First-principles data

We ran PBEsol on WB2 [R-3m] and found that its near-Fermi-level density of states (DOS, window half-width ≈ 0.2 eV) is 0.298 states/eV per atom.
When La2HfRh4Ge3 [P-4m2] is calculated with r2SCAN+rVV10, the near-Fermi-level density of states (DOS, window half-width ≈ 0.2 eV) is 0.485 states/eV per atom.
When Cs2NaNbOF5 [I4mm] is calculated with TM, the near-Fermi-level density of states (DOS, window half-width ≈ 0.2 eV) is 0.544 states/eV per atom.
When Fe6InSb [P4/mmm] (+3.6% biaxial strain in the (001) plane) is calculated with SOGGA11, the near-Fermi-level density of states (DOS, window half-width ≈ 0.2 eV) is 0.867 states/eV per atom, the DOS spin polarization near E_F is -26.89 %, the largest single-site spin moment (m_max) is 2.575 μB, the E_strained − E_unstrained is 10.01 meV atom⁻¹ and the mean in-plane normal stress in the tension-positive convention is 2.776 GPa.
We ran PBEsol on C15 ScNi2 (-1% uniaxial strain along [001]) and found that its near-Fermi-level density of states (DOS, window half-width ≈ 0.2 eV) is 0.718 states/eV per atom, its E_strained − E_unstrained is 0.570 meV atom⁻¹ and its σ (uniaxial, tension positive) is -1.408 GPa.
When MoSe3 [Imma] is calculated with LDA, the near-Fermi-level density of states (DOS, window half-width ≈ 0.2 eV) is 0.648 states/eV per atom.
When Sr2Pd4As3 [I-4m2] is calculated with mBEEF, the near-Fermi-level density of states (DOS, window half-width ≈ 0.2 eV) is 0.357 states/eV per atom.
We ran PBEsol on CoIn6 [P4/mmm] and found that its near-Fermi-level density of states (DOS, window half-width ≈ 0.2 eV) is 0.626 states/eV per atom.
When MnFe3 [R-3m] (+2.4% uniaxial strain along [0001], other dimensions held) is calculated with PBEsol, the near-Fermi-level density of states (DOS, window half-width ≈ 0.2 eV) is 1.233 states/eV per atom, the average v_F is 2.609 10⁵ m/s, the DOS spin polarization near E_F is 53.56 %, the largest single-site spin moment (m_max) is 2.033 μB and the σ (uniaxial, tension positive) is 8.666 GPa.
We ran r2SCAN on SrNi3B [Imma] and found that its near-Fermi-level density of states (DOS, window half-width ≈ 0.2 eV) is 0.419 states/eV per atom, its arithmetic mean of the Voigt and Reuss shear moduli is 50.63 GPa, its E_Hill is 131.1 GPa, its Poisson's ratio (Hill) is 0.294, its longitudinal acoustic velocity (polycrystalline average) is 5.283 km s⁻¹ and its polycrystalline transverse sound velocity is 2.852 km s⁻¹.
When NbW2AgAl5 [C2] (-1% biaxial strain in the (100) plane) is calculated with PBEsol (remark: doubtful: it relaxed to a cell whose proportions differ from the given one's by over 8%), the near-Fermi-level density of states (DOS, window half-width ≈ 0.2 eV) is 0.550 states/eV per atom, the E_strained − E_unstrained is 1.760 meV atom⁻¹ and the mean in-plane normal stress in the tension-positive convention is -1.732 GPa.
We ran r2SCAN on Cs2KWBrCl5 [I4mm] and found that its near-Fermi-level density of states (DOS, window half-width ≈ 0.2 eV) is 1.383 states/eV per atom.
We ran LDA on delafossite PdCoO2 [R-3m] (+2.4% shear strain between [1-100] and [0001]) and found that its near-Fermi-level density of states (DOS, window half-width ≈ 0.2 eV) is 0.211 states/eV per atom and its average v_F is 4.171 10⁵ m/s.
When Pd2CuSn4 [R-3m] is calculated with r2SCAN, the near-Fermi-level density of states (DOS, window half-width ≈ 0.2 eV) is 0.351 states/eV per atom.
We ran HSE06 on BaCo2Si [P63/mmc] (-3.6% biaxial strain in the (0001) plane) and found that its near-Fermi-level density of states (DOS, window half-width ≈ 0.2 eV) is 0.299 states/eV per atom, its DOS spin polarization near E_F is -8.08 % and its largest single-site spin moment (m_max) is 1.750 μB.
When Hf3TiPt6 [Amm2] is calculated with r2SCAN+rVV10, the near-Fermi-level density of states (DOS, window half-width ≈ 0.2 eV) is 0.473 states/eV per atom.
We ran vdW-DF on Fe2Pd3Ni3 [Pmmm] and found that its near-Fermi-level density of states (DOS, window half-width ≈ 0.2 eV) is 0.777 states/eV per atom, its DOS spin polarization near E_F is -62.97 % and its largest single-site spin moment (m_max) is 3.117 μB.
We ran LDA on Ta3Ru3Pd2 [Pmmm] (-2.25% biaxial strain in the (100) plane) and found that its near-Fermi-level density of states (DOS, window half-width ≈ 0.2 eV) is 0.745 states/eV per atom.
We ran PBEsol on Nd2CoO4 [I4/mmm] (remark: doubtful) and found that its near-Fermi-level density of states (DOS, window half-width ≈ 0.2 eV) is 2.016 states/eV per atom and its DOS spin polarization near E_F is 67.79 %.
When ScHf4Fe5 [P4/mmm] (on the lattice of ScTa4Fe5) is calculated with MS-B86bl, the near-Fermi-level density of states (DOS, window half-width ≈ 0.2 eV) is 0.239 states/eV per atom.
When Hf5TaAg2 [P-4m2] (+2.4% uniaxial strain along [001], other dimensions held) is calculated with r2SCAN, the near-Fermi-level density of states (DOS, window half-width ≈ 0.2 eV) is 0.877 states/eV per atom, the E_strained − E_unstrained is 8.815 meV atom⁻¹ and the σ (uniaxial, tension positive) is 5.710 GPa.
We ran rev-vdW-DF2 on AgAu2Sn [Cmc21] (remark: doubtful) and found that its near-Fermi-level density of states (DOS, window half-width ≈ 0.2 eV) is 0.367 states/eV per atom.
We ran LDA on Au3Ag [Pmm2] (remark: doubtful) and found that its near-Fermi-level density of states (DOS, window half-width ≈ 0.2 eV) is 0.323 states/eV per atom.
We ran MS1 on TiSe2 (titanium diselenide) [P63mc] (-3% biaxial strain in the (0001) plane, other dimensions held) and found that its near-Fermi-level density of states (DOS, window half-width ≈ 0.2 eV) is 0.270 states/eV per atom.
We ran r2SCAN+D3(BJ)-ATM on YbPd2Pt [P4/mmm] (remark: doubtful: the average over energy may be far from the value at the Fermi level itself, and can even change the other way) and found that its near-Fermi-level density of states (DOS, window half-width ≈ 0.2 eV) is 4.412 states/eV per atom.
When IrTeBr [Pmmn] is calculated with r2SCAN+rVV10, the near-Fermi-level density of states (DOS, window half-width ≈ 0.2 eV) is 0.139 states/eV per atom.
When HfBi [P213] is calculated with PBEsol, the near-Fermi-level density of states (DOS, window half-width ≈ 0.2 eV) is 0.454 states/eV per atom, the arithmetic mean of the Voigt and Reuss shear moduli is 46.39 GPa, the E_Hill is 121.3 GPa, the C11 is 196.7 GPa, the C12 is 59.33 GPa and the C44 is 35.49 GPa.
We ran rVV10 on AgCuAuSn [Pmmm] and found that its near-Fermi-level density of states (DOS, window half-width ≈ 0.2 eV) is 0.320 states/eV per atom.
We ran vdW-DF-cx on β-molybdenum digermanide (+1.5% uniaxial strain along [100]) and found that its near-Fermi-level density of states (DOS, window half-width ≈ 0.2 eV) is 0.245 states/eV per atom, its average v_F is 3.839 10⁵ m/s, its E_strained − E_unstrained is 2.788 meV atom⁻¹ and its σ (uniaxial, tension positive) is 3.938 GPa.
We ran vdW-DF on NbRu8 [I4/mmm] and found that its near-Fermi-level density of states (DOS, window half-width ≈ 0.2 eV) is 1.171 states/eV per atom.
When CrB-type vanadium monoboride (-0.75% uniaxial strain along [100]) is calculated with PBEsol, the near-Fermi-level density of states (DOS, window half-width ≈ 0.2 eV) is 0.307 states/eV per atom, the average v_F is 4.070 10⁵ m/s, the E_strained − E_unstrained is 0.782 meV atom⁻¹ and the σ (uniaxial, tension positive) is -3.538 GPa.
We ran SCAN+rVV10 on GeSi6C3 [R3m] and found that its near-Fermi-level density of states (DOS, window half-width ≈ 0.2 eV) is 0.191 states/eV per atom.